With DFT (PBEsol), we obtain for Hf₃VCo₄ intermetallic (P4/mmm, tetragonal) (remark: without LO-TO splitting) an ω_max(Γ) of 248 cm⁻¹. Calculations on the platinum tin tantalum sulfide PtSn₂Ta₂S₁₀ (P-3m1, trigonal) with rev-vdW-DF2 yield a ΔEf of -0.73 eV per atom. Calculations on MgBa₂S₂Br₂ (I4/mmm, tetragonal) (+1.2% biaxial strain in the (001) plane) with r2SCAN+D4 (remark: doubtful: the reference from which the result counts may be unsound) yield an energy difference ΔE with respect to the unstrained lattice of -1.509 meV per atom. With r2SCAN meta-GGA, we obtain for wurtzite-stannite ZnCu₂GeSe₄ a median optical excitation energy of 4.001 eV. Calculations on Ca₂Cu₃AlPb₄ intermetallic (P-4m2, tetragonal) with DFT-LDA yield a DOS near EF (about ±0.2 eV) of 0.373 states/eV per atom. With WC, we obtain for the scandium hafnium zirconium oxide Sc₆HfZrO₂ (Cm, monoclinic) a DOS near EF (about ±0.2 eV) of 1.152 states/eV per atom. With DFT (PBEsol), we obtain for W₃Ti₃CN₅ (P3m1, trigonal) a V/N of 9.7 Å3/atom. Calculations on the sodium scandium manganese oxide Na₂ScMnO₄ (P2/m, monoclinic) with r2SCAN meta-GGA yield a mass per unit volume of 3.928 g cm⁻³, an avg. NN distance rNN of 2.091 Å, a unit cell dimension a of 5.241 Å, a b lattice parameter of 3.159 Å, a c of 5.611 Å and a lattice parameter β (conventional cell) of 107.2 °. Calculations on the vanadium nickel sulfide V₃NiS₆ (R-3, rhombohedral) with DFT (PBEsol) yield a DOS near EF (about ±0.2 eV) of 0.776 states/eV per atom, a near-EF spin polarization of 2.01 % and a maximum spin magnetic moment on a single atom of 0.354 μB. Calculations on NaCl-type UAs with r2SCAN meta-GGA yield a magnetic moment per atom of 1.39 μB/atom. With r2SCAN meta-GGA, we obtain for the calcium strontium copper oxide Ca₂SrCuO₄ (Cmmm, orthorhombic) (on the lattice of Ca2CdCuO4) an avg. NN distance rNN of 2.080 Å and an average distance from the Sr site to its 4 nearest neighbors of 2.155 Å. Calculations on AlGa₃PSb₃ (R3m, rhombohedral) (-0.5% biaxial strain in the (0001) plane) with r2SCAN meta-GGA yield a relative change in the (0001) interplanar spacing of 0.246 %.